First-principles data

Task: estimate the r2SCAN meta-GGA result for an O vacancy holding one H in amorphous InGaZnO4 (cooled at 3 K/ps) (charge +1, with H bonded to In at 1.85 Å, and 2.52 Å from the nearest O) (remark: a learned potential made the glass; this method's wavenumbers just missed their lab check).
Answer: wavenumber of the stiffest harmonic H mode 1367 cm-1 and H Bader charge -0.45 e